When a sheet of Zr2TiS6 (+2.4% uniaxial strain in its plane, at right angles to a shortest lattice vector, other dimensions held) is calculated with DFT (PBEsol), the EA is 5.60 eV.
We ran rigid-ion Morse (force field) on ordered MgSn0.5Si0.5O3 (R3) (+0.75% biaxial strain in the (10-10) plane) and found that its volume per atom is 10.4 Å³/atom.